{"formula": "CrB-type NbB", "case": "Pt incorporated on the Nb sublattice, on 1 of 14 sublattice sites", "xc": "OFR2", "near-Fermi-level density of states (DOS, window half-width ≈ 0.4 eV) [states/eV per atom]": 0.314}
{"formula": "SnSi4CGe4", "sg": "P1", "xc": "GGA-PBEsol", "mixing energy relative to Si5CGe4 and Sn5CGe4 in the I-4 structure [meV atom⁻¹]": 7.774}
{"formula": "monoclinic Ni2PtPdCs4H12", "sg": "C2/m", "xc": "PET-OMat-S (machine-learned potential)", "shear sound speed (polycrystalline) [km s⁻¹]": 1.563, "elastic-constant Debye temperature TD [K]": 200.6}
{"formula": "orthorhombic SrLa2O4 (strontium lanthanum oxide)", "sg": "Cmcm", "case": "Ba incorporated on the La sublattice, x_Ba = 25%", "xc": "TASK", "remark": "doubtful: the cells may differ in a second way, such as a distortion that only some of them made, so their differences needn't come from the stated change", "max. atomic spin moment ms [μB]": 0.478}